According to r2SCAN, Mg2Au on 4H-SiC(000-1) has an interface energy per unit area of 1.62 J/m^2.
At the r2SCAN level, the c-BN (110)/Y₃Ge₅ interface shows an interface energy per unit area of 2.30 J/m^2.